O interstitial near the amorphous Al2O3/amorphous InGa3Zn2O8 interface (d = 5.8 Å from interface 1 into the a-InGa3Zn2O8, bonded to 1 O (charge +2), bonded to 1 Ga, 2 In and 1 Zn (charge -2)) was studied in TASK (remark: one site in one model; shallow levels aren't counted; the defect moves or rebonds away from this site; its depth differs with its charge), where its equilibrium trap charge state with EF at Ev of a-InGa3Zn2O8 equals 2 e and its stable charge state with the Fermi level at the conduction band minimum of a-InGa3Zn2O8 equals -2 e.